Simulation summary

| compound | space group | functional | result |
|---|---|---|---|
| Fe3 Mo1 Ni12 | No. 123 | r2SCAN | ΔH_f -0.08 eV per atom |
| Ge3 Sc2 Zn3 | No. 47 | r2SCAN | Sc 3d projected DOS at the Fermi level (states/eV per Sc atom) 0.59; Zn 3d projected DOS at the Fermi level (states/eV per Zn atom) 0.009; Ge 4s projected DOS at the Fermi level (states/eV per Ge atom) 0.047; Ge 4p projected DOS at the Fermi level (states/eV per Ge atom) 0.23 |